DFT results

According to r2SCAN+rVV10, the band of the antisymmetric Si-O stretch of O bonded to two Si (one mode per cell) at the reacting site before the step O-SiMe3* + WF6 → O-WF5* + SiMe3F (earlier: SiMe3(NMe2) binds at O-H and loses NMe2 as HNMe2) on α-cristobalite SiO2(101) slab bearing 4.9 single silanols (≡Si-OH) per square nanometer of surface (in-plane cell area of 1.6 nm²) (remark: not checked against measurements) has an infrared intensity (per cell, field normal to the surface) of 390 km/mol.
According to r2SCAN+rVV10, the band of the antisymmetric deformation of CH3 bonded to Si (18 modes per cell) on CH3/Si(111) at 1 ML coverage (one CH3 atop each surface Si) (in-plane cell area of 1.2 nm²) (remark: not checked against measurements) has an infrared intensity (per cell, field normal to the surface) of 0.0 km/mol.